BiGe₂Sb₃Te₈ (space group Cm, no. 8), at 3 GPa | PBE | atomic volume: 29.0 Å3/atom